DFT results

formula; symmetry; system; functional; remark; calculated band-gap energy [eV]
BaSrBi4O8; Cm; -; HSE06+D3; doubtful: this method may have relaxed the cell to another structure than the given one; 3.9
HfTa3V4; Cmmm; -; GGA-PBEsol; -; 0.0
TaFeCo4; F-43m; using the HfFeCo4 cell parameters; HISS; -; 0.0
Ge2SeS3; Pmc2_1; -; GGA-PBEsol; -; 0.0